formula & symmetry & method & plasma frequency [eV] & rms Fermi velocity [×10⁵ m/s] & resistivity times mean free path [×10⁻¹⁶ Ω m²] & lowest plasma frequency [eV] & highest plasma frequency [eV] & resistivity times mean free path along best axis [×10⁻¹⁶ Ω m²] \\
\hline
orthorhombic SrGa$_4$Al$_2$ & Immm, No. 71 & r2SCAN meta-GGA & 5.00 & 8.14 & 17.9 & 2.64 & 5.96 & 13.6 \\